Within DFT-r2SCAN, tetragonal Cd2MnTe3 (No. 119) (plane: (1 0 3), along: 0 1 0) is found to have an ideal shear strength of 2.1 GPa and a shear strain at the peak stress of 35 %.